When cubic BiAgFr2Cl6 [#225] is calculated with optB88-vdW, the CBM effective mass is 0.37 m₀. We ran r2SCAN on triclinic SnGe7Si4 [#1] (remark: doubtful) and found that its CBM effective mass is 0.27 m₀. We ran r2SCAN on ScInCO [P63mc] and found that its CBM effective mass is 0.33 m₀. When MgHg4SSeTe3 [Cm] is calculated with HISS, the CBM effective mass is 0.07 m₀. When monoclinic NaBO2 (sodium metaborate) [#9] is calculated with mBJ, the CBM effective mass is 0.70 m₀. We ran PBEsol on Y2Si3N6 [C2/m] and found that its CBM effective mass is 0.78 m₀. We ran PBEsol on orthorhombic Sn2HfGeO8 [#35] and found that its CBM effective mass is 0.27 m₀. We ran HSEsol+SOC on orthorhombic HgCd3S2Se2 [#25] and found that its CBM effective mass is 0.10 m₀. We ran BEEF-vdW on orthorhombic SrCO3 (strontium carbonate) [#44] and found that its CBM effective mass is 0.61 m₀. When triclinic TaAg2AsO6 [#2] is calculated with TASK, the CBM effective mass is 0.66 m₀. When monoclinic CdGe2Br6 [#12] is calculated with r2SCAN+rVV10, the CBM effective mass is 0.49 m₀. When trigonal MgP2O6 (magnesium metaphosphate) [#162] is calculated with LDA, the CBM effective mass is 0.44 m₀. When Ag2CdSnBr6 [R3] is calculated with r2SCAN (remark: doubtful), the CBM effective mass is 0.95 m₀. When tetragonal B2NP [#122] is calculated with SOGGA11, the CBM effective mass is 0.31 m₀. We ran HSE06 on trigonal Al3GaP3Sb [#156] and found that its CBM effective mass is 0.18 m₀. When orthorhombic Zn2HgCdTe4 [#38] is calculated with MVS, the CBM effective mass is 0.15 m₀. When tetragonal LuLiS2 [#141] is calculated with PBEsol, the CBM effective mass is 0.33 m₀. When triclinic SbPO2F6 [#2] is calculated with PBEsol+D3(BJ), the CBM effective mass is 1.37 m₀. When HfTi2GeC4 [P3m1] is calculated with BEEF-vdW, the CBM effective mass is 0.52 m₀. When hexagonal ZnFrI3 [#194] is calculated with r2SCAN, the CBM effective mass is 0.75 m₀. When rhombohedral AlGa2B2P5 [#160] is calculated with SCAN+rVV10, the CBM effective mass is 0.41 m₀. When trigonal Zn2KRbP2 [#164] is calculated with TASK, the CBM effective mass is 0.50 m₀. We ran MS-PBEl on orthorhombic RbKAsOF5 [#44] and found that its CBM effective mass is 0.99 m₀. We ran HSE12s on MgBeGe2As4 [I-4] and found that its CBM effective mass is 0.21 m₀.